Simulation summary

orthorhombic BaCoGe2 (#63)
functional: r²SCAN
shear modulus: 34.2 GPa
Young's modulus: 85.6 GPa
Poisson ratio: 0.25
density: 6.32 g/cm³
hydrostatic bulk modulus: 55.8 GPa
universal anisotropy index: 0.57

cubic Ba8CaB6N12 (#221)
functional: r²SCAN
shear modulus: 29.3 GPa
Young's modulus: 76.9 GPa
Poisson ratio: 0.31
density: 4.60 g/cm³
hydrostatic bulk modulus: 68.7 GPa
universal anisotropy index: 0.14

orthorhombic KTaP2O6(P2O7) (#19)
functional: r²SCAN
shear modulus: 34.3 GPa
Young's modulus: 77.1 GPa
Poisson ratio: 0.12
density: 3.41 g/cm³
hydrostatic bulk modulus: 29.1 GPa
universal anisotropy index: 1.9

BaMgCrF7 (P21/c)
functional: r2SCAN+U
shear modulus: 34.4 GPa
Young's modulus: 87.5 GPa
Poisson ratio: 0.27
density: 4.46 g/cm³
hydrostatic bulk modulus: 63.8 GPa
universal anisotropy index: 0.50

monoclinic La6PtP2S3 (#12)
functional: r2SCAN+rVV10
shear modulus: 37.6 GPa
Young's modulus: 97.5 GPa
Poisson ratio: 0.30
density: 6.20 g/cm³
hydrostatic bulk modulus: 79.2 GPa
universal anisotropy index: 0.59

monoclinic FeTe3O7Cl (#14)
functional: r2SCAN+U+rVV10
shear modulus: 22.4 GPa
Young's modulus: 56.4 GPa
Poisson ratio: 0.26
density: 4.87 g/cm³
hydrostatic bulk modulus: 37.9 GPa
universal anisotropy index: 0.49

orthorhombic Na2ZnSn2S6 (#43)
functional: r2SCAN+rVV10
shear modulus: 12.8 GPa
Young's modulus: 33.3 GPa
Poisson ratio: 0.30
density: 3.26 g/cm³
hydrostatic bulk modulus: 27.8 GPa
universal anisotropy index: 0.51
lab value: density = 3.239 g/cm³ (orthorhombic, from X-ray cell)

monoclinic Mg5In2Sn2 (#12)
functional: r²SCAN
shear modulus: 19.9 GPa
Young's modulus: 52.0 GPa
Poisson ratio: 0.31
density: 4.51 g/cm³
hydrostatic bulk modulus: 45.6 GPa
universal anisotropy index: 0.38

tetragonal MgAg2Au5 (#139)
functional: r²SCAN
shear modulus: 30.7 GPa
Young's modulus: 85.1 GPa
Poisson ratio: 0.39
density: 14.7 g/cm³
hydrostatic bulk modulus: 127 GPa
universal anisotropy index: 0.62

monoclinic AgCO2 (#14)
functional: r²SCAN
shear modulus: 21.4 GPa
Young's modulus: 56.3 GPa
Poisson ratio: 0.32
density: 5.19 g/cm³
hydrostatic bulk modulus: 31.6 GPa
universal anisotropy index: 5.5

orthorhombic CaAgGa2 (#62)
functional: r²SCAN
shear modulus: 38.8 GPa
Young's modulus: 97.4 GPa
Poisson ratio: 0.25
density: 6.03 g/cm³
hydrostatic bulk modulus: 65.9 GPa
universal anisotropy index: 0.14

hexagonal LaSc2Cu6 (#191)
functional: r²SCAN
shear modulus: 21.8 GPa
Young's modulus: 60.2 GPa
Poisson ratio: 0.38
density: 6.60 g/cm³
hydrostatic bulk modulus: 77.9 GPa
universal anisotropy index: 0.39

orthorhombic Rb3TlO2 (#59)
functional: r2SCAN+rVV10
shear modulus: 9.5 GPa
Young's modulus: 24.3 GPa
Poisson ratio: 0.28
density: 5.06 g/cm³
hydrostatic bulk modulus: 17.8 GPa
universal anisotropy index: 0.42

tetragonal YPd2O4 (#88)
functional: r²SCAN
shear modulus: 66.8 GPa
Young's modulus: 178 GPa
Poisson ratio: 0.33
density: 7.35 g/cm³
hydrostatic bulk modulus: 174 GPa
universal anisotropy index: 0.81

tetragonal Li3CuO3 (#136)
functional: r²SCAN
shear modulus: 37.5 GPa
Young's modulus: 98.3 GPa
Poisson ratio: 0.31
density: 3.29 g/cm³
hydrostatic bulk modulus: 86.1 GPa
universal anisotropy index: 0.54
lab value: density = 3.17 g/cm³ (Li3AuO3 type, powder)

tetragonal HfGeSe (#129)
functional: r²SCAN
shear modulus: 79.3 GPa
Young's modulus: 194 GPa
Poisson ratio: 0.22
density: 9.71 g/cm³
hydrostatic bulk modulus: 117 GPa
universal anisotropy index: 0.25
lab value: density = 9.8 g/cm³ (tetragonal, X-ray density from lattice parameters)

rhombohedral Y8As3PS4 (#166)
functional: r²SCAN
shear modulus: 59.6 GPa
Young's modulus: 146 GPa
Poisson ratio: 0.23
density: 5.00 g/cm³
hydrostatic bulk modulus: 88.7 GPa
universal anisotropy index: 0.64

SrY2Te4 (P2/m)
functional: r2SCAN+rVV10
shear modulus: 22.3 GPa
Young's modulus: 55.0 GPa
Poisson ratio: 0.23
density: 5.06 g/cm³
hydrostatic bulk modulus: 34.1 GPa
universal anisotropy index: 0.84

orthorhombic MoNiB2 (#62)
functional: r²SCAN
shear modulus: 161 GPa
Young's modulus: 405 GPa
Poisson ratio: 0.26
density: 7.93 g/cm³
hydrostatic bulk modulus: 269 GPa
universal anisotropy index: 0.43

C14H4N4F6 (P-1)
functional: r2SCAN+rVV10
shear modulus: 5.5 GPa
Young's modulus: 14.7 GPa
Poisson ratio: 0.32
density: 1.93 g/cm³
hydrostatic bulk modulus: 13.5 GPa
universal anisotropy index: 4.3

triclinic AuPSe4 (#2)
functional: r2SCAN+rVV10
shear modulus: 8.2 GPa
Young's modulus: 20.9 GPa
Poisson ratio: 0.28
density: 5.27 g/cm³
hydrostatic bulk modulus: 11.5 GPa
universal anisotropy index: 8.0

Y2NiZn7 (P-4m2)
functional: r²SCAN
shear modulus: 18.5 GPa
Young's modulus: 52.1 GPa
Poisson ratio: 0.40
density: 6.70 g/cm³
hydrostatic bulk modulus: 89.1 GPa
universal anisotropy index: 5.4

cubic ScMgNi4 (#216)
functional: r²SCAN
shear modulus: 73.4 GPa
Young's modulus: 189 GPa
Poisson ratio: 0.29
density: 6.45 g/cm³
hydrostatic bulk modulus: 150 GPa
universal anisotropy index: 0.17

tetragonal LaIrGe2Si (#107)
functional: r²SCAN
shear modulus: 61.1 GPa
Young's modulus: 156 GPa
Poisson ratio: 0.28
density: 8.66 g/cm³
hydrostatic bulk modulus: 116 GPa
universal anisotropy index: 0.04

orthorhombic TmZn2 (#74)
functional: r²SCAN
shear modulus: 51.0 GPa
Young's modulus: 126 GPa
Poisson ratio: 0.23
density: 8.81 g/cm³
hydrostatic bulk modulus: 79.0 GPa
universal anisotropy index: 0.14

monoclinic CrVTe4 (#12)
functional: r2SCAN+rVV10
shear modulus: 18.4 GPa
Young's modulus: 47.6 GPa
Poisson ratio: 0.30
density: 6.55 g/cm³
hydrostatic bulk modulus: 37.4 GPa
universal anisotropy index: 1.1

rhombohedral ordered In0.5Ga0.5As0.5P0.5 (#160)
functional: r2SCAN+rVV10
shear modulus: 38.5 GPa
Young's modulus: 97.6 GPa
Poisson ratio: 0.27
density: 5.03 g/cm³
hydrostatic bulk modulus: 70.2 GPa
universal anisotropy index: 0.53

monoclinic YAg2SbSe4 (#10)
functional: r²SCAN
shear modulus: 20.0 GPa
Young's modulus: 54.2 GPa
Poisson ratio: 0.35
density: 6.42 g/cm³
hydrostatic bulk modulus: 61.0 GPa
universal anisotropy index: 0.78

monoclinic YCrW2O8 (#13)
functional: r2SCAN+U
shear modulus: 67.8 GPa
Young's modulus: 181 GPa
Poisson ratio: 0.33
density: 7.50 g/cm³
hydrostatic bulk modulus: 174 GPa
universal anisotropy index: 0.99

Sc4CoRu2In (R-3m)
functional: r²SCAN
shear modulus: 42.5 GPa
Young's modulus: 114 GPa
Poisson ratio: 0.34
density: 6.58 g/cm³
hydrostatic bulk modulus: 115 GPa
universal anisotropy index: 0.20

trigonal Al2C (#164)
functional: r²SCAN
shear modulus: 102 GPa
Young's modulus: 244 GPa
Poisson ratio: 0.20
density: 2.98 g/cm³
hydrostatic bulk modulus: 132 GPa
universal anisotropy index: 1.2

monoclinic AgGaO(SO4) (#15)
functional: r²SCAN
shear modulus: 28.1 GPa
Young's modulus: 76.5 GPa
Poisson ratio: 0.36
density: 5.16 g/cm³
hydrostatic bulk modulus: 85.5 GPa
universal anisotropy index: 4.1